First-principles data

r2SCAN meta-GGA gives Au1 Ge1 Te4 (space group No. 12) ((010) biaxial strain, ε = +2.4%) a volume of 27.7 Å³ per atom.

HISS gives Ca2 O3 V1 (space group No. 71) (ε_[010] = -0.8%, uniaxial) a volume of 12.2 Å³ per atom.

PBEsol+D3(BJ)+SOC gives Ag1 S1 Se1 Y1 (space group No. 160) a volume of 20.7 Å³ per atom.

BLYP gives Ag1 Sb1 Sn2 (space group No. 123) a volume of 27.7 Å³ per atom.